| crystal | system | method | remark | threshold defect concentration (lowering the lattice thermal conductivity at 300 K by 10%) [cm⁻³] | threshold defect concentration (lowering the lattice thermal conductivity at 300 K by 50%) [cm⁻³] |
|---|---|---|---|---|---|
| 4H-carborundum | gallium-for-silicon substitution, 4H polytype, Si(h) site, q = -1, no phonon-carrier scattering, directionally averaged | r²SCAN + T-matrix and Boltzmann transport | this method missed its lab check on dopants that give free carriers; the defect's scattering is probably a little low | 4.5e+18 | 1e+20 |